Simulation summary

[r²SCAN] FeIr2 [Cmcm]: mean force-constant self-term for Fe = 140 N/m, mean force-constant self-term for Ir = 216 N/m
[HSE06 + SOC] Ga4SnSb2Te [#121], n-type carriers: Seebeck coefficient (1e+18 cm⁻³ doping, 300 K) = -148 μV/K, Seebeck coefficient (1e+19 cm⁻³ doping, 300 K) = -126 μV/K, Seebeck coefficient (1e+20 cm⁻³ doping, 300 K) = -79 μV/K
[r²SCAN] Sn3(P2O7)2 [P21/c], at 600 K: frequency at 50% cumulative lattice thermal conductivity = 36 cm⁻¹, frequency at 90% cumulative lattice thermal conductivity = 246 cm⁻¹
[r²SCAN and HSE06] Ag3PdF6 [#14]: maximum polar-mode LO frequency ωLO = 533 cm⁻¹
[r²SCAN] Ba5Y8Zn4O21 [#87], at a temperature of 600 K: cubic anharmonic force as a percentage of the harmonic force at classical thermal displacements = 20, 100 × τ_4ph⁻¹/τ_total⁻¹ for heat-carrying modes = 12, percentage of κ_lat carried by phonon coherences = 42
[r²SCAN] RbCd(NO2)3 [#146]: mean force-constant self-term for Rb = 26 N/m, mean force-constant self-term for Cd = 111 N/m, mean force-constant self-term for N = 653 N/m, mean force-constant self-term for O = 360 N/m
[r²SCAN] monoclinic Sc2O3, at a temperature of 600 K: κph = 3.5 W m-1 K-1, monoisotopic lattice thermal conductivity = 3.5 W m-1 K-1, phonon thermal conductivity for a grain size of 100 nm = 3.1 W m-1 K-1, phonon thermal diffusivity = 1.0 mm²/s, constant-volume heat capacity = 3.47 MJ/(m³ K), specific-heat-weighted anharmonic phonon linewidth in percent of frequency = 6.3
[r²SCAN+U+rVV10] MnBr2 [#164]: per-axis rms displacement of Mn atoms from equilibrium at 298 K = 0.135 Å, per-axis rms displacement of Br atoms from equilibrium at 298 K = 0.128 Å
[r²SCAN+U] Ba2FeO3F [#129], at a temperature of 600 K: phonon thermal conductivity in the a direction inside one 100 nm grain = 2.3 W m-1 K-1, phonon thermal conductivity in the b direction inside one 100 nm grain = 2.3 W m-1 K-1, c-axis lattice thermal conductivity of a single 100 nm grain = 0.93 W m-1 K-1
[PBEsol on HSE06 bands] TeO3 [R-3c], holes (remark: At their thermal speed the carriers would travel less than 0.5 nm between collisions, so transport in bands, which the calculation assumes, doesn't hold): drift mobility μa along a at room temperature = 3.3 cm² V⁻¹ s⁻¹, μ_drift (∥ c, 300 K) = 5.3 cm² V⁻¹ s⁻¹
[r²SCAN+rVV10 and r²SCAN] Ca5Sb3F [#140]: centre of the most intense infrared absorption band = 140 cm⁻¹, IR intensity of the most intense mode = 1026 km/mol, summed IR intensity ΣI_IR = 3459 km/mol, maximum polar-mode LO frequency ωLO = 330 cm⁻¹
[HSE06] CaAg(SeO3)2 [#15]: ε_inf = 3.84, refractive index (RI) = 1.96, birefringence magnitude = 0.464, sub-bandgap reflectance = 0.105, electronic polarizability αe = 17.7 Å³ per formula unit